First-principles data

Task: estimate the r2SCAN+U result for BaScCr2O8 [P-3m1].
Answer: states at the Fermi level per eV per atom of its element (Ba 5d) 0.039, states at the Fermi level per eV per atom of its element (Sc 3d) 0.27, states at the Fermi level per eV per atom of its element (Cr 3d) 1.21 and states at the Fermi level per eV per atom of its element (O 2p) 0.24

Q: What does HSE06 give for CeP6N12H4 [Fmm2]?
A: The computed band gap is 0.17 eV.

Q: What does r2SCAN+rVV10 give for Hg2Ga2IBr [Pmc21]?
A: The computed band gap is 0.59 eV.

Q: What does r2SCAN+rVV10 give for Ba2(C2O4)2·7H2O [C2/c]?
A: The electron mass (at 3° from a) is 14 m_e and the electron mass (along b) is 42 m_e.

Q: What does r2SCAN give for the La-Rh-Ag-Au compound La2RhAgAu [P21/m]?
A: The states at Fermi level with spin-orbit coupling is 0.71 per eV per atom.

Q: What does r2SCAN give for Li2Tl2US4 [C2/m]?
A: The energy of formation is -1.27 eV per atom.

Task: estimate the r2SCAN result for thorium rhodium hydride (ThRhH6) [R-3m].
Answer: plasma frequency 3.57 eV, rms Fermi velocity 4.13 ×10⁵ m/s, resistivity times mean free path 16.4 ×10⁻¹⁶ Ω m², lowest plasma frequency 3.31 eV, highest plasma frequency 3.68 eV and resistivity times mean free path along best axis 15.3 ×10⁻¹⁶ Ω m²

Q: What does r2SCAN shifted to the HSE06 gap give for RaMnS3 [P63/mmc]?
A: The refractive index at 589 nm (across c) is 3.23 and the refractive index at 589 nm (along c) is 4.28.

Q: What does r2SCAN give for Mg4CoZn [I4/mcm]?
A: The states at the Fermi level per eV per atom of its element (Co 3d) is 0.84 and the states at the Fermi level per eV per atom of its element (Zn 3d) is 0.005.

Q: What does r2SCAN give for the Sc-Cu-Au compound ScCu2Au8 [C2/m]?
A: The permittivity at 633 nm (ε1) is -9.5 and the permittivity at 633 nm (ε2) is 17.

Q: What does r2SCAN give for LiYSiO4 [Pnma]?
A: The distance to the next valence band is 0.00 eV.

Q: What does r2SCAN+rVV10 give for Sr4PbCl10 [I4/m]?
A: The volume is 28.0 Å³ per atom.